At the r²SCAN level, an In atom (bonded to 6 O at 2.11 to 2.25 Å) in amorphous InGaZnO4 of low density (5.53 g/cm³) (defect-free, quenched sample 7) (remark: such values missed their lab check, which had only other elements; a learned potential made the glass) shows a ¹¹⁵In nuclear quadrupole coupling constant (C_Q) of -112 MHz and an EFG asymmetry parameter η of 0.34.